formula  space group  system  theory  remark  result
sphalerite zinc(II) selenide  -  beryllium on the zinc site (BeZn), electrically neutral  HSE06 (partly with r2SCAN force constants) + T-matrix  not checked against measurements; a lower structure may have been missed; this charge state may not be the stable one  resonant phonon-scattering frequency 3.1 THz
θ-Al2O3  C2/m  F on O's site next to interstitial H, charge 0, at a 3-fold site of O, C1 symmetry, local vibrational mode: the 2nd highest of 3  HSE06 at r2SCAN's lattice  -  harmonic wavenumber 1682 cm-1
CO(a) → C(a) + O(a) step on a Mo₅Si₃(110) slab with Si termination  -  -  harmonic transition-state theory on optB88-vdW//rev-vdW-DF2  the same calculation in rev-vdW-DF2 missed its lab check on barriers; the surface itself rearranges; a much lower path may exist  log10 of the forward rate constant in s⁻¹ (200 °C) -8.8; log10 of the forward rate constant in s⁻¹ (300 °C) -5.2; log10 of the forward rate constant in s⁻¹ (400 °C) -2.7; log10 of the backward rate constant in s⁻¹ (300 °C, per site at unit coverages) -5.8; log10 of the reaction probability per collision from the gas (300 °C) -7.3
amorphous In-Ga-Zn-O (In:Ga:Zn = 3:1:2)  -  Ga atom (bonded to 4 O; 3.13 Å from the defect) at an O vacancy holding one H (charge +1; as H on metal; the missing O was bonded to 2 In and 2 Zn; nearest metals Zn at 1.8 Å, In at 2.1 Å, In at 2.5 Å, Zn at 2.6 Å and In at 3.1 Å)  HSE06 on r2SCAN geometries  such values missed their lab check; a learned potential made the glass; the sign means little, as η is near 1  quadrupole coupling C_Q of ⁷¹Ga 15.6 MHz
amorphous TiO₂ with 4.1×10¹⁴ OH/cm²  -  reaction O-H* + Hf(MeCp)2Me(OMe) → O-Hf(MeCp)2Me* + MeOH (Hf(MeCp)2Me(OMe) = methoxo(methyl)bis(methylcyclopentadienyl)hafnium), supercell area 1.46 nm², p_gas = 10 Pa  transition-state theory on r2SCAN+rVV10  this method missed its lab check on sticking probabilities; one patch of a glass that a learned potential made; with estimated vibrations  Arrhenius activation energy of the reaction from the adsorbed state (250 °C) 0.46 eV; log10 of the prefactor of the reaction from the adsorbed state in s⁻¹ (250 °C) 14.5; log10 of the rate constant of the reaction from the adsorbed state in s⁻¹ (250 °C) 10.1; log10 of the reverse rate constant in s⁻¹ (250 °C) 9.5; log10 of the reaction probability per collision (250 °C) 0.0
Si(111) with a single hydrogen atom chemisorbed on each first-layer silicon atom  -  etch step (*Si)GeH2F + H2O(g) → *SiH + GeH2F(OH)(g) (H2O breaking the last Ge-Si back bond), 1.15 nm² surface cell  transition-state theory on HSE06-D3(BJ)//r2SCAN+rVV10 with a ωB97M-V cluster correction  r2SCAN+rVV10 missed its lab check on barriers  log10 of the rate of crossing the barrier in s⁻¹ (from the gas at 1 Torr, per free site, 25 °C) -23.7; log10 of the rate of crossing the barrier in s⁻¹ (from the gas at 1 Torr, per free site, 250 °C) -12.6; log10 of the rate of crossing the barrier in s⁻¹ (from the gas at 1 Torr, per free site, 600 °C) -6.5; log10 of the rate constant of crossing the barrier in s⁻¹ (from the adsorbed state, 25 °C) -17.9; log10 of the rate constant of crossing the barrier in s⁻¹ (from the adsorbed state, 250 °C) -5.4
amorphous In-Ga-Zn-O (In:Ga:Zn = 2:1:1)  -  O atom (neighbours Zn at 1.99 Å (which has 4 O), In at 2.16 Å (6 O), In at 2.19 Å (5 O), Ga at 2.21 Å (5 O); 3.92 Å from the defect) at an O vacancy holding one H (charge 0; as H on metal; the missing O was bonded to 3 In and 1 Zn; nearest metals In at 1.8 Å, Zn at 2.1 Å, In at 2.2 Å, In at 2.4 Å and Ga at 3.3 Å)  LAK on r2SCAN geometries  not checked against measurements; a learned potential made the glass; it may ionize in a larger cell; this form is never the stable one in HSE06  isotropic ¹⁷O hyperfine coupling -80.0 MHz; principal ¹⁷O hyperfine value (smallest in size) -64.0 MHz; principal ¹⁷O hyperfine value (middle in size) -65.0 MHz; principal ¹⁷O hyperfine value (largest in size) -110 MHz
InGaZnO4  P2/m  Ir on Ga's site, with its cations ordered, net spin 1 μB at charge +1 and 2 μB at charge 0  HSE06  such values missed their lab check  relaxation energy (charge +1, from the geometry of charge 0) 1.15 eV; Huang Rhys factor (charge +1, from the geometry of charge 0) 24; effective phonon energy (charge +1, along the +1/0 configuration coordinate) 44 meV; relaxation energy (charge 0, from the geometry of charge +1) 1.15 eV; Huang Rhys factor (charge 0, from the geometry of charge +1) 27; effective phonon energy (charge 0, along the +1/0 configuration coordinate) 38 meV